Compound	Space group	System	Theory	Remark	Common logarithm of the vacancy content per matrix atom that puts half of the I in I–vacancy complexes at 100 °C	Common logarithm of the vacancy content per matrix atom that puts half of the I in I–vacancy complexes at 400 °C	Common logarithm of the vacancy content per matrix atom that puts half of the I in I–vacancy complexes at 800 °C
Ni2Al3	P-3m1, no. 164	one I atom captured by the Ni monovacancy	r2SCAN meta-GGA	not checked against measurements; the lowest interstitial has a host atom off its site, which may take a high barrier to reach; in the undisturbed crystal it would dissolve less, bind to vacancies much more strongly and perhaps move faster	-18.3	-10.2	-6.4